Relaxed structures from a DFT study of Pt(MeCp)Me3 adsorbed on Si0.5Ge0.5(100)-(2×1), with one H on each dimer atom

They can include metastable forms and reference structures, such as a clean host or a free molecule. Learned potentials proposed many of the starting structures, and made any amorphous part.

A slab (C9Ge28H40PtSi28), relaxed in r2SCAN+rVV10 with the first 32 atoms held:
106
Lattice="11.0667 0 0 0 11.0667 0 0 0 32" pbc="T T F"
H 3.598 0.842 5.015
H 9.121 0.841 5.006
H 4.704 1.916 5.021
H 10.257 1.954 5.036
H 0.807 3.582 5.037
H 6.372 3.599 5.017
H 1.93 4.685 5.029
H 7.483 4.721 5.046
H 9.133 6.326 5.044
H 3.584 6.371 5
H 4.724 7.489 5.036
H 10.237 7.505 5.044
H 0.831 9.102 5.049
H 6.342 9.119 5.042
H 1.928 10.234 5.017
H 7.467 10.225 5.018
Ge 2.767 0 5.959
Ge 8.3 0 5.959
Si 0 2.767 5.959
Ge 5.533 2.767 5.959
Ge 2.767 5.533 5.959
Si 8.3 5.533 5.959
Si 0 8.3 5.959
Si 5.533 8.3 5.959
Si 1.383 1.383 7.343
Ge 6.917 1.383 7.343
Si 4.15 4.15 7.343
Ge 9.683 4.15 7.343
Si 1.383 6.917 7.343
Si 6.917 6.917 7.343
Ge 4.15 9.683 7.343
Ge 9.683 9.683 7.343
Si 2.723 2.807 8.674
Si 0.05 5.513 8.701
Ge 5.533 5.533 8.723
Ge 2.752 8.278 8.742
Si 8.259 8.302 8.688
Si 5.552 11.046 8.712
Ge 11.064 0.046 8.762
Ge 8.332 2.74 8.787
Ge 4.121 1.384 9.978
Ge 9.665 6.897 9.986
Si 1.363 4.128 10.134
Si 6.934 4.162 10.062
Si 1.395 9.701 10.058
Si 9.714 1.4 10.232
Ge 4.159 6.919 10.222
Ge 6.909 9.669 10.167
Si 2.776 11.057 11.349
Ge 5.532 2.774 11.364
Si 8.282 5.54 11.36
Ge 11.051 8.321 11.364
Si 0.033 2.768 11.585
Ge 2.722 5.491 11.614
Si 5.539 8.309 11.633
Ge 8.34 11.061 11.639
Si 1.465 1.288 12.809
Si 6.988 6.842 12.833
Si 4.088 9.776 12.832
Ge 6.824 1.44 12.936
Ge 4.218 4.075 12.943
Ge 9.63 4.241 12.868
Ge 1.281 6.984 12.933
Si 9.782 9.608 12.913
Si 0.533 10.582 14.046
Si 4.994 0.455 14.116
Ge 3.256 2.175 14.147
Si 6.052 5.088 14.101
Ge 8.785 7.788 14.122
Ge 2.279 8.87 14.116
Ge 7.757 3.335 14.16
Si 10.517 6.06 14.152
H 0.208 10.991 15.437
H 5.347 0.039 15.506
H 5.71 5.501 15.495
H 8.325 8.166 15.537
H 2.821 2.516 15.582
H 8.119 2.998 15.613
H 10.858 5.666 15.55
H 2.675 8.542 15.563
H 8.934 0.272 15.802
H 10.825 2.199 15.933
H 10.905 8.729 16.308
C 8.937 0.42 16.872
C 10.594 2.428 16.974
H 10.126 3.417 16.999
H 1.538 0.253 17.24
C 10.782 8.559 17.382
H 0.467 2.495 17.526
H 9.932 7.893 17.543
C 9.684 1.407 17.568
H 7.484 9.937 17.601
H 0.618 8.081 17.765
C 8.164 10.744 17.825
H 1.948 9.806 18.073
C 1.368 10.726 18.142
Pt 10.416 10.36 18.314
H 1.701 0.224 19.016
C 9.388 1.267 18.962
C 8.436 0.212 19.106
H 9.777 1.889 19.753
H 0.85 8.885 19.937
C 10.932 9.341 20.026
H 8.02 10.93 20.039
H 10.192 8.562 20.215
H 10.941 10.05 20.856

A slab (C9Ge28H40PtSi28), relaxed in r2SCAN+rVV10 with the first 32 atoms held:
106
Lattice="11.0667 0 0 0 11.0667 0 0 0 32" pbc="T T F"
H 3.598 0.842 5.015
H 9.121 0.841 5.006
H 4.704 1.916 5.021
H 10.257 1.954 5.036
H 0.807 3.582 5.037
H 6.372 3.599 5.017
H 1.93 4.685 5.029
H 7.483 4.721 5.046
H 9.133 6.326 5.044
H 3.584 6.371 5
H 4.724 7.489 5.036
H 10.237 7.505 5.044
H 0.831 9.102 5.049
H 6.342 9.119 5.042
H 1.928 10.234 5.017
H 7.467 10.225 5.018
Ge 2.767 0 5.959
Ge 8.3 0 5.959
Si 0 2.767 5.959
Ge 5.533 2.767 5.959
Ge 2.767 5.533 5.959
Si 8.3 5.533 5.959
Si 0 8.3 5.959
Si 5.533 8.3 5.959
Si 1.383 1.383 7.343
Ge 6.917 1.383 7.343
Si 4.15 4.15 7.343
Ge 9.683 4.15 7.343
Si 1.383 6.917 7.343
Si 6.917 6.917 7.343
Ge 4.15 9.683 7.343
Ge 9.683 9.683 7.343
Si 2.724 2.807 8.675
Si 0.051 5.513 8.704
Ge 5.533 5.533 8.719
Ge 2.754 8.276 8.742
Si 8.259 8.302 8.689
Si 5.549 11.047 8.716
Ge 11.064 0.046 8.758
Ge 8.332 2.741 8.787
Ge 4.118 1.386 9.985
Ge 9.667 6.9 9.99
Si 1.37 4.129 10.138
Si 6.931 4.163 10.059
Si 1.395 9.703 10.05
Si 9.716 1.398 10.227
Ge 4.163 6.915 10.221
Ge 6.906 9.664 10.169
Ge 5.529 2.782 11.368
Si 8.278 5.541 11.356
Ge 11.056 8.329 11.361
Si 2.769 11.055 11.351
Si 0.038 2.763 11.578
Ge 2.733 5.491 11.623
Si 5.537 8.301 11.639
Ge 8.342 11.058 11.632
Si 1.46 1.284 12.817
Ge 9.633 4.235 12.848
Si 6.989 6.835 12.845
Si 4.08 9.771 12.831
Ge 6.828 1.436 12.921
Ge 1.292 6.994 12.925
Si 9.781 9.611 12.911
Ge 4.224 4.076 12.967
Si 5.001 0.447 14.1
Ge 3.264 2.16 14.142
Si 6.072 5.076 14.124
Si 10.525 6.06 14.111
Ge 8.797 7.784 14.116
Ge 2.265 8.884 14.127
Si 0.508 10.596 14.073
Ge 7.775 3.315 14.155
H 5.353 0.033 15.491
H 2.119 4.963 15.548
H 5.754 5.493 15.521
H 10.871 5.658 15.5
H 0.165 11.015 15.465
H 2.836 2.464 15.583
H 8.174 2.949 15.595
H 8.38 8.145 15.551
H 2.671 8.564 15.573
H 10.699 3.275 16.148
H 2.904 6.314 16.396
C 2.622 5.263 16.471
H 3.525 4.662 16.597
H 8.948 5.284 16.755
H 0.294 7.152 17.111
C 10.901 3.363 17.205
H 1.542 1.935 17.515
C 9.007 5.044 17.817
C 0.853 2.655 17.927
H 1.827 7.555 17.911
C 0.924 6.95 17.981
C 10.186 4.182 18.116
H 8.08 4.532 18.091
Pt 1.345 4.936 18.058
H 9.047 5.98 18.375
H 3.523 6.307 18.726
H 0.385 7.223 18.891
C 2.97 5.494 19.193
C 0.763 3.047 19.284
H 3.63 4.631 19.298
C 10.778 4.001 19.411
H 1.404 2.707 20.083
H 2.625 5.813 20.177
H 10.446 4.47 20.325
